First-principles data

## YAu2Zn2Ga2 (R-3m)
DFT-r2SCAN results
orbital-resolved DOS at EF for Y 4d (eV⁻¹ per Y atom): 0.58
orbital-resolved DOS at EF for Au 5d (eV⁻¹ per Au atom): 0.091
orbital-resolved DOS at EF for Zn 3d (eV⁻¹ per Zn atom): 0.009
orbital-resolved DOS at EF for Ga 4s (eV⁻¹ per Ga atom): 0.028
orbital-resolved DOS at EF for Ga 4p (eV⁻¹ per Ga atom): 0.51

## TiPt8 (I4/mmm)
DFT-r2SCAN results
orbital-resolved DOS at EF for Ti 3d (eV⁻¹ per Ti atom): 0.25
orbital-resolved DOS at EF for Pt 5d (eV⁻¹ per Pt atom): 0.99

## Y2NiPt4Al3 (P-4m2)
DFT-r2SCAN results
orbital-resolved DOS at EF for Y 4d (eV⁻¹ per Y atom): 0.64
orbital-resolved DOS at EF for Ni 3d (eV⁻¹ per Ni atom): 0.90
orbital-resolved DOS at EF for Pt 5d (eV⁻¹ per Pt atom): 0.20
orbital-resolved DOS at EF for Al 3p (eV⁻¹ per Al atom): 0.39

## Sc3InO (Pm-3m)
DFT-r2SCAN results
orbital-resolved DOS at EF for Sc 3d (eV⁻¹ per Sc atom): 0.99
orbital-resolved DOS at EF for In 5s (eV⁻¹ per In atom): 0.00
orbital-resolved DOS at EF for In 5p (eV⁻¹ per In atom): 0.020
orbital-resolved DOS at EF for O 2p (eV⁻¹ per O atom): 0.046